Task: estimate the HSE06 hybrid DFT result for Ti2CoNiSi4 in Pm.
Answer: calculated band gap 0.0 eV

Task: estimate the HSE06 hybrid DFT result for In2Ga3P5 in Cm (-2.4% uniaxial strain along [010]).
Answer: energy relative to the unstrained cell 5.259 meV/atom and uniaxial stress, positive in tension -3.094 GPa

Q: What does r2SCAN meta-GGA give for Mg3HgS2Se2 in R3m?
A: The mean electron effective mass is 0.20 m_e.

Task: estimate the HSE06+BSE result for Mg4ZnCdSe6 in C2.
Answer: median energy of the optical transitions 5.049 eV

Task: estimate the rVV10 result for C18H8B2N4O4 in P-1 (at 3 GPa) (remark: without LO-TO splitting).
Answer: highest zone-center phonon frequency 3225 cm-1

Q: What does PBEsol0 give for InGa4P3Sb2 in Imm2 (+0.8% uniaxial strain along [001])?
A: The calculated band gap is 1.3 eV.

Q: What does MACE-MPA-0+D3(BJ) (machine-learned potential) give for Cu3NbO4 in I-42m?
A: The volume is 13 Å³/atom.

Q: What does HSE06 hybrid DFT give for CrTi2NbN4 in Cm (spins parallel)?
A: The density of states within about 0.4 eV of the Fermi level is 0.272 states/eV per atom, the spin polarisation near the Fermi level is -9.68 % and the largest spin moment on one atom is 2.264 μB.

Task: estimate the HSE06 hybrid DFT result for chalcopyrite CuGaSe2 in I-42d (+2.4% shear, axes [110] and [001]).
Answer: calculated band gap 1.4 eV
In experiments on unstrained CuGaSe2 (I-42d), the band gap is 1.68 eV (bulk).

Task: estimate the DFT (PBEsol) result for 2H-YCuO2 (+2.4% (10-10) biaxial strain).
Answer: energy relative to the unstrained cell 12.75 meV/atom and mean in-plane stress, positive in tension 5.871 GPa

Q: What does DFT (PBEsol) give for B6P3NSb2 in P3m1?
A: The volume is 13 Å³/atom.

Task: estimate the r2SCAN+rVV10 result for In3Sn5 in Pmmm.
Answer: density of states within about 0.2 eV of the Fermi level 0.458 states/eV per atom